First-principles data

DFT-PBEsol predicts that orthorhombic Ga₂InNAs₂ (Imm2) has a V/N of 19.9 Å^3/atom.

DFT-PBEsol predicts that hexagonal Ga₂Cu₂ZrLu (P6̄m2) has an average DOS within approximately ±0.2 eV of the Fermi level of 0.672 states/eV per atom, an ab-plane unscreened plasma frequency of 3.336 eV and a basal-plane ρλ of 17.07 10⁻¹⁶ Ω m².